Calculated properties

Compound; Symmetry; Case; Functional; Remark; Bulk elastic modulus [GPa]
Ca2RhZnO6; C2/m; -; PET-OMat-S (machine-learned potential); -; 127
GaAl3P3Sb; R3m; -; HISS+SOC; -; 84
Ni8Sb2P; C2/m; -; PET-OMat-S (machine-learned potential); -; 157
Hg2Mg5S7; I-4m2; -; hybrid DFT (HSE06); -; 59
Ba3SiAlSn2; Imm2; on the lattice of Ba3GaAlSn2; DFT-PBEsol; -; 31
TaNbNi; Fmmm; -; SevenNet-l3i5 (machine-learned potential); -; 210
Ti13Fe3; Amm2; -; MACE-MPA-0 (machine-learned potential); -; 117
MnPt2Co; I4/mmm; -; SevenNet-l3i5 (machine-learned potential); not the ground state; 154
Cu7Pb; Fm-3m; -; vdW-DF2; -; 92
Ir2Pt7; P-31m; -; DFT-PBEsol; -; 309
In2CS; I-42d; -; DFT-PBEsol; -; 86
BiAgSe2; P-42_1m; -; DFT (r2SCAN); -; 42